Hg1 Mg2 S3 in Fdd2, #43
functional: r2SCAN
calculated density: 4.04 g/cm3
E$_{hull}$ (compound itself excluded from the hull): 34 meV atom⁻¹
cohesive energy per atom: 3.29 eV per atom

La2Sn2O7 in Fd-3m
functional: r2SCAN
calculated density: 6.75 g/cm3
E$_{hull}$ (compound itself excluded from the hull): -120 meV atom⁻¹
cohesive energy per atom: 5.93 eV per atom

(C6H13N2)(H2AsO4)·H2O in P-1
functional: r2SCAN+rVV10
calculated density: 1.82 g/cm3
E$_{hull}$ (compound itself excluded from the hull): 143 meV atom⁻¹
cohesive energy per atom: 4.12 eV per atom

Sr2Ag6In in P-3m1
functional: PBEsol
calculated density: 7.75 g/cm3
E$_{hull}$ (compound itself excluded from the hull): 40 meV atom⁻¹
N(E$_F$): 0.46 per eV per atom

Mg2 Nb2 O8 V1 in C2/c, #15
functional: r2SCAN
calculated density: 4.76 g/cm3
E$_{hull}$ (compound itself excluded from the hull): 24 meV atom⁻¹
cohesive energy per atom: 6.24 eV per atom

Gd1 O4 Ta1 in P2/c, #13
functional: r2SCAN
calculated density: 8.81 g/cm3
E$_{hull}$ (compound itself excluded from the hull): -62 meV atom⁻¹
cohesive energy per atom: 7.38 eV per atom

KIn7Nb8F48 in R-3
functional: r2SCAN
calculated density: 3.41 g/cm3
E$_{hull}$ (compound itself excluded from the hull): 23 meV atom⁻¹
cohesive energy per atom: 4.77 eV per atom

Hf2 Mo1 O6 in P2$_1$/c, #14, ISPIN = 1
functional: r2SCAN+rVV10
calculated density: 8.47 g/cm3
cohesive energy per atom: 7.23 eV per atom

Ca2 O7 Ta2 in P2$_1$, #4
functional: r2SCAN
calculated density: 6.55 g/cm3
E$_{hull}$ (compound itself excluded from the hull): -8 meV atom⁻¹
cohesive energy per atom: 6.94 eV per atom

Mg2 N2 Zr1 in P-3m1, #164
functional: r2SCAN+rVV10
calculated density: 4.10 g/cm3
E$_{hull}$ (compound itself excluded from the hull): 97 meV atom⁻¹
cohesive energy per atom: 5.08 eV per atom
N(E$_F$): 0.24 per eV per atom

Co2Ge3Se3 in R-3
functional: r2SCAN
calculated density: 6.67 g/cm3
E$_{hull}$ (compound itself excluded from the hull): -80 meV atom⁻¹
cohesive energy per atom: 3.90 eV per atom
experiment: CoGe1.5Se1.5 (alloy, rhombohedral, R-3): density 6.643 g/cm³ (X-ray density)

Ge1 V5 in P4$_2$/mmc, #131
functional: r2SCAN
calculated density: 6.81 g/cm3
E$_{hull}$ (compound itself excluded from the hull): -10 meV atom⁻¹
cohesive energy per atom: 4.81 eV per atom
N(E$_F$): 1.10 per eV per atom

SrGe(BO3)2 in R-3
functional: r2SCAN
calculated density: 4.25 g/cm3
E$_{hull}$ (compound itself excluded from the hull): 6 meV atom⁻¹
cohesive energy per atom: 6.07 eV per atom

B1 Li1 Ni1 O3 in P-6, #174
functional: r2SCAN+U
calculated density: 3.71 g/cm3
E$_{hull}$ (compound itself excluded from the hull): 35 meV atom⁻¹

Se1 Te2 in P6$_3$mc, #186
functional: r2SCAN+D4
calculated density: 6.02 g/cm3
E$_{hull}$ (compound itself excluded from the hull): 61 meV atom⁻¹

Ba1 O4 P1 Rb1 in Pnma, #62
functional: r2SCAN+rVV10
calculated density: 4.76 g/cm3
E$_{hull}$ (compound itself excluded from the hull): -36 meV atom⁻¹
cohesive energy per atom: 5.52 eV per atom

Ho2 Mg1 Te4 in Fd-3m, #227
functional: r2SCAN
calculated density: 5.90 g/cm3
E$_{hull}$ (compound itself excluded from the hull): 9 meV atom⁻¹

Al1 Co2 Ge2 in P-3m1, #164
functional: r2SCAN
calculated density: 7.29 g/cm3
E$_{hull}$ (compound itself excluded from the hull): 82 meV atom⁻¹
cohesive energy per atom: 4.32 eV per atom
N(E$_F$): 0.34 per eV per atom

Al1 B4 Cr2 V1 in Pmmm, #47, ISPIN = 1
functional: r2SCAN
calculated density: 5.37 g/cm3
cohesive energy per atom: 5.55 eV per atom
N(E$_F$): 0.371 per eV per atom

ordered Ta$_{0.0625}$Nb$_{0.9375}$B in Cmm2, #35
functional: r2SCAN
calculated density: 7.95 g/cm3
E$_{hull}$ (compound itself excluded from the hull): 0 meV atom⁻¹
cohesive energy per atom: 7.21 eV per atom
N(E$_F$): 0.22 per eV per atom

O4 Sn1 W1 in Pnna, #52
functional: r2SCAN
calculated density: 7.36 g/cm3
E$_{hull}$ (compound itself excluded from the hull): -2 meV atom⁻¹
cohesive energy per atom: 5.77 eV per atom

Ni1 Si2 Ti2 in C2/m, #12
functional: r2SCAN
calculated density: 5.06 g/cm3
E$_{hull}$ (compound itself excluded from the hull): 32 meV atom⁻¹
cohesive energy per atom: 5.47 eV per atom
N(E$_F$): 0.67 per eV per atom

Nb$_2$CH$_2$ in P-3m1, #164
functional: PBEsol
calculated density: 7.30 g/cm3
E$_{hull}$ (compound itself excluded from the hull): -29 meV atom⁻¹
N(E$_F$): 0.36 per eV per atom

Cu8 O40 Si1 Ti15 in P1, #1
functional: r2SCAN
calculated density: 4.71 g/cm3
E$_{hull}$ (compound itself excluded from the hull): 76 meV atom⁻¹
cohesive energy per atom: 6.03 eV per atom